DFT results

Compound & Space group & Method & Result \\
\hline
SiH2Br6 & C2/c & r2SCAN+rVV10 & convex hull distance ΔE_hull 13 meV atom⁻¹; cohesive energy 2.64 eV/atom; mass per unit volume 3.35 g/cm³ \\
Rh3Zn2Si2 & R-3m & DFT (r2SCAN) & volume-normalized absorption cross section of a small nanosphere in water (400–700 nm) 21 μm²/μm³; volume-normalized absorption cross section of a small nanosphere in water (700–1350 nm) 7.7 μm²/μm³ \\
CuZnF4 & Cmmm & hybrid DFT (HSE06) & calculated energy gap 3.98 eV \\
Sr4Ag3In & Pmm2 & DFT (r2SCAN) & incompressibility 29 GPa \\
LiYCdBr6 & P-31c & hybrid DFT (HSE06) & calculated direct gap E_g^dir 4.49 eV; calculated band gap in the presence of spin-orbit coupling 4.39 eV \\
Na3TbTm2Te6 & C2/m & r2SCAN+rVV10 shifted to the HSE06 gap & refractive index along c* at a wavelength of 589 nm 2.71; index of refraction along b at a wavelength of 589 nm 3.01; refractive index n along [100] at λ = 589 nm 3.01 \\
V6MoGe2 & C2/m & DFT (r2SCAN) & C46 -0.7 GPa \\
perovskite LaPdO3 & - & DFT (r2SCAN) & Fermi-level DOS projected onto La 5d orbitals (per eV per La atom) 0.037; Fermi-level DOS projected onto La 4f orbitals (per eV per La atom) 0.012; Fermi-level DOS projected onto Pd 4d orbitals (per eV per Pd atom) 0.86; Fermi-level DOS projected onto O 2p orbitals (per eV per O atom) 0.20 \\
FrPaAs2 & R-3m & r2SCAN+rVV10 & V/N 33.5 A^3/atom \\
SrZn2As2 & P-3m1 & r2SCAN shifted to the HSE06 gap & calculated absorption onset energy minus bandgap 0.60 eV; optical absorption edge at 10 μm⁻¹ (direct transitions only) 2.40 eV; α_dir(589 nm) 4.1 per μm; ideal solar cell efficiency for a 0.5 μm thick absorber with direct absorption only 18.9 % \\
K6CoSe4 & P63mc & r2SCAN+rVV10 & m_h* (∥ c) 9.0 m_0 \\
PdPoI2 & P21/m & r2SCAN+rVV10 & DOS at E_F with SOC 0.018 per eV per atom \\
BaGa2GeO6 & C2/c & DFT (r2SCAN) & V_zz at the Ba nucleus -17.2 ×10²¹ V/m²; EFG asymmetry parameter η at the Ba site 0.81; magnitude of C_Q(Ba) 98.0 MHz; highest-frequency Ba NQR line 54.0 MHz; V_zz at the Ga nucleus -7.83 ×10²¹ V/m²; EFG asymmetry parameter η at the Ga site 0.98 \\
BaYCo4P4 & P4/mmm & DFT (r2SCAN) & plasma frequency 3.70 eV; Fermi velocity v_F (rms) 4.27 ×10⁵ m/s; bulk resistivity × electron mean free path 16.6 ×10⁻¹⁶ Ω m²; min. plasma freq. 2.12 eV; maximum plasma energy ħω_p 4.27 eV; ρλ product along the best axis 12.8 ×10⁻¹⁶ Ω m² \\
Y6Ge3TeS2 & C2/m & r2SCAN+rVV10 & unscreened plasma energy of the conduction electrons 2.13 eV; lowest bare plasma energy over all polarisations 1.92 eV; energy of the lowest plasmon mode 15.79 eV; solar absorptance of an opaque sample 61 %; visible light transmission (VLT) through a 10 nm film 43 %; hyperbolic spectral bandwidth Δ(ħω) 0.00 eV \\
Ca2Ag3Ge & Fmmm & DFT (r2SCAN) & average Bader volume of Ca 14.5 Å3; average Bader volume of Ag 26.8 Å3; average Bader volume of Ge 28.0 Å3 \\
C11H8BrN3O & P-1 & r2SCAN+rVV10 & N 2p orbital occupancy per atom 3.5; occupied N 2p band centre relative to the VBM -4.62 eV; Br 4p orbital occupancy per atom 5.0; occupied Br 4p band centre relative to the VBM -2.61 eV \\
Ca3Ni2Ge8 & Cmmm & DFT (r2SCAN) & plasma frequency 4.07 eV; Fermi velocity v_F (rms) 6.39 ×10⁵ m/s; bulk resistivity × electron mean free path 20.8 ×10⁻¹⁶ Ω m²; min. plasma freq. 2.14 eV; maximum plasma energy ħω_p 5.19 eV; ρλ product along the best axis 13.9 ×10⁻¹⁶ Ω m² \\
ZnMn2Br6 & C2/c & r2SCAN+U+rVV10 & convex hull distance ΔE_hull 68 meV atom⁻¹; mass per unit volume 4.36 g/cm³ \\
Nb3O7Cl & Pnma & r2SCAN + spin-orbit coupling & valence-band spin splitting 0.00 meV; k-linear spin-splitting coefficient of the valence band 0.00 eV Å; SOC-induced conduction-band spin splitting 0.00 meV; conduction band spin splitting parameter α_c 0.00 eV Å \\
Ba6N3HBr2 & P-3m1 & r2SCAN+rVV10 & pressure derivative of the band gap -56.4 meV/GPa; calculated band gap volume deformation potential 2.32 eV; calculated slope of the minimum direct gap vs. ln(V/V_0) 2.26 eV; incompressibility K 41.2 GPa \\
half-Heusler TiIrSb & F-43m & DFT (r2SCAN) & energy separation ΔE to the next valence band 0.00 eV \\
RbPrW2O8 & C2/c & r2SCAN shifted to the HSE06 gap & n (λ = 589 nm, E at 57° to c) 2.05; real part of the refractive index at 589 nm with the electric field 17° off the a axis 2.09; index of refraction along b at a wavelength of 589 nm 2.10 \\
ScPd2Si2 & Cmc21 & DFT (r2SCAN) & real permittivity ε′ at 633 nm -0.81; Im(ε) at 633 nm 17 \\
Cs2PuI6 & Fm-3m & r2SCAN+U & average Bader charge of Cs 0.87 e; average Bader charge of Pu 1.86 e; average Bader charge of I -0.60 e \\
La5Sn2C2 & Pbam & DFT (r2SCAN) & average Bader charge of La 1.27 e; average Bader charge of Sn -1.89 e; average Bader charge of C -1.28 e \\
CrNiRu3 & P21/m & DFT (r2SCAN) & plasma frequency 3.15 eV; Fermi velocity v_F (rms) 2.73 ×10⁵ m/s; bulk resistivity × electron mean free path 15.2 ×10⁻¹⁶ Ω m²; min. plasma freq. 2.91 eV; maximum plasma energy ħω_p 3.44 eV; ρλ product along the best axis 12.1 ×10⁻¹⁶ Ω m² \\
CsHgPuSe3 & Cmcm & r2SCAN+rVV10 & formation enthalpy -1.34 eV/atom \\
Ti2Cu3Si & P63/mmc & DFT (r2SCAN) & imaginary part of the interband dielectric function at 3 eV 12; imaginary part of the interband dielectric function at 5 eV 8.1 \\
Ca2Mg3Au2Al & Cm & DFT (r2SCAN) & volume-normalized absorption cross section of a small nanosphere in water (400–700 nm) 20 μm²/μm³; volume-normalized absorption cross section of a small nanosphere in water (700–1350 nm) 5.1 μm²/μm³ \\
Rb4IrO5 & I4 & DFT (r2SCAN) & convex hull distance ΔE_hull 26 meV atom⁻¹; cohesive energy 3.72 eV/atom; mass per unit volume 5.12 g/cm³; formation energy with SOC -1.298 eV/atom \\
Sc7Sn3 & Immm & DFT (r2SCAN) & formation enthalpy -0.57 eV/atom \\